rhombohedral Mo$_{3}$Ru$_{3}$Co [R3m] by DFT (PBEsol) → lattice constant a 2.699 Å, lattice constant c 46.02 Å, density 11.15 g/cm³, mean distance to the nearest neighbour 2.667 Å, shortest distance between two atoms 2.625 Å
cubic ordered Zn$_{0.75}$Cd$_{0.25}$O [Pm$\bar{3}$m] by PBE+D3(BJ) (remark: doubtful: it includes the strain energy of another functional's geometry) → energy of mixing from CdO and ZnO in the Fm-3m structure 89.92 meV/atom
rhombohedral NiPt [R$\bar{3}$m], (10$\bar{1}$0) slab, thickness t = 4.6 Å by DFT (LDA) → mean distance to the nearest neighbour 2.443 Å, distance between the film's outermost nuclei 3.363 Å, shortest distance between two atoms 2.409 Å
tetragonal Sc$_{2}$InN$_{3}$ [I4/mmm] by DFT (PBE) → lattice constant a 3.236 Å, lattice constant c 13.83 Å
RuO2 [P42/mnm], neutral Ru vacancy, 24-atom cell by vdW-DF-cx → density of states within about 0.4 eV of the Fermi level 0.555 states/eV per atom
hexagonal ordered W$_{0.5}$Mo$_{0.5}$S$_{2}$ [P$\bar{6}$m2], V$_{W}^{0}$, 24-atom supercell at +2% (0001) epitaxial strain by PBE+D3(BJ) → mean outward shift of the defect site's first shell of neighbours 0.025 Å, largest shift of a host atom 0.090 Å
Si, V$_{Si}^{0}$, pure-element reservoirs, 32-atom supercell by SevenNet-l3i5 (machine-learned potential) → formation energy 2.2 eV [experiment: Si (Fd-3m): vacancy formation energy = 3.6 eV (error 0.2 eV)]
tetragonal Fe$_{2}$Co$_{3}$Cu$_{3}$ [P4mm], V$_{Fe}^{0}$ (next to 4 Co and 8 Cu), pure-element reservoirs, 32-atom supercell by DFT (PBEsol) → formation energy 1.5 eV
cubic KAgGeF$_{6}$ [F$\bar{4}$3m], Sb$_{Ge}$, substituted fraction x = 1/4 by DFT (PBE) → net spin moment of the cell 0.983 μB, largest spin moment on one atom 0.200 μB
Bi$_{2}$Se$_{3}$, 2D form, +1% in-plane biaxial strain by SCAN → computed widest gap near the Fermi level 0.955 eV, computed gap between filled and empty levels 0.955 eV
orthorhombic ordered Ga$_{0.75}$Al$_{0.25}$P$_{0.75}$Sb$_{0.25}$ [Pmm2] by PW91 → formation energy -0.4 eV per atom
orthorhombic ordered Hf$_{0.6}$Zr$_{0.4}$C [Immm], (010) slab, thickness t = 6.9 Å by DFT (PBEsol) → mean distance to the nearest neighbour 2.266 Å, distance between the film's outermost nuclei 4.612 Å, shortest distance between two atoms 2.216 Å
orthorhombic ordered Ge$_{0.75}$Sn$_{0.25}$ [Pmn2$_{1}$] by DFT (PBE) (remark: doubtful: it includes the strain energy of another functional's geometry) → formation energy 0.1 eV per atom
rhombohedral ordered Sn$_{0.5}$Ge$_{0.5}$Se [R3m], (11$\bar{2}$0) slab, thickness t = 8.2 Å by optB88-vdW → electron affinity 4.2 eV
NaLiCl2 [P4/mmm], (110) surface, 10.7 Å film by DFT (PBEsol) → ionization potential 6.7 eV
orthorhombic ordered Ga$_{0.4}$Al$_{0.6}$P$_{0.6}$As$_{0.4}$ [Imm2], (100) slab, thickness t = 4.0 Å by PET-MAD-S 1.6 (machine-learned potential) → surface energy 0.7 J/m²
CdSnO3 [Pnma], (001) surface, 8.3 Å film by LAK → ionization potential 6.9 eV
monoclinic ordered CdS$_{0.25}$Se$_{0.25}$Te$_{0.5}$ [Cm] by MACE-MPA-0+D3(BJ) (machine-learned potential) (remark: without LO-TO splitting) → highest zone-center phonon frequency 250 cm⁻¹
monoclinic Al$_{2}$GeSiO$_{7}$ [Cm], (010) slab, thickness t = 3.9 Å by DFT (PBE) → ionization potential 5.7 eV
CoAg [R-3m] by DFT (PBE) → net magnetic moment 0.8 μB per atom
tetragonal RbGaF$_{4}$ [I$\bar{4}$m2], (100) slab, thickness t = 11.1 Å by HSE06@PBE → electron affinity 2.9 eV
trigonal CaV$_{2}$As$_{2}$ [P$\bar{3}$m1], (11$\bar{2}$0) slab, thickness t = 3.9 Å by DFT (PBE) → electron affinity 4.1 eV
LaAu3SnAl [P2/m] by DFT (LDA) → density of states within about 0.4 eV of the Fermi level 0.410 states/eV per atom
rhombohedral BiSbSTe$_{2}$ [R3m], 2D form, 1L by revPBE+D3 → cleavage energy 0.5 J/m²
α-Sn [Fd$\bar{3}$m], (110) slab, H-terminated 18.8 Å slab by PET-OMat-S (machine-learned potential) → surface energy relative to the bulk and H2 molecules 0.415 J/m²
GeSi2N4 [Pm], Ce substituting for Si (site 1 of 4), 1 in 12 by DFT (r2SCAN) (remark: doubtful: it includes the strain energy of another functional's geometry) → substitution energy 1.9 eV
L12 Ni$_{3}$Ga, (111) slab, thickness t = 4.1 Å by DFT (PBEsol) → surface energy 2.0 J/m²
rhombohedral ordered Hf$_{0.6}$Zr$_{0.4}$N [R$\bar{3}$m], O$_{i}^{0}$, periodic cell with 40 atoms by DFT (r2SCAN) → largest shift of a host atom 0.273 Å
rhombohedral TiFe [R$\bar{3}$m] by DFT (PBEsol) → computed band gap 0.0 eV [experiment: TiFe (CsCl type, Pm-3m): band gap = 0 eV (a metal, no gap)]
TaNbC2 [P-6m2], (11-20) surface, 9.1 Å film by DFT (PBEsol) → surface energy 2.8 J/m²
rhombohedral AlBN$_{2}$ [R3m], (11$\bar{2}$0) slab, thickness t = 8.5 Å by PET-OMAD-S (machine-learned potential) → surface energy 1.3 J/m²
VSe2, As substituting for Se in a sheet, 4.17% As by PW91 → density of states within about 0.4 eV of the Fermi level 0.587 states/eV per atom, spin polarisation near the Fermi level 58.15 %, net spin moment of the cell 11.9 μB, largest spin moment on one atom 1.220 μB